DFT results

Calculations on Mo2Nb [I4/mmm] with PBEsol yield a D(E) averaged from about 0.2 eV below to about 0.2 eV above EF of 0.502 states/eV per atom, an average Fermi velocity of 7.596 10⁵ m/s, a G_VRH of 105.2 GPa, an aggregate Young's modulus Y (VRH) of 276.7 GPa, a C11 of 442.2 GPa and a C12 of 154.2 GPa.
Calculations on L10 CuNi with MS2 (remark: doubtful) yield a D(E) averaged from about 0.2 eV below to about 0.2 eV above EF of 0.971 states/eV per atom.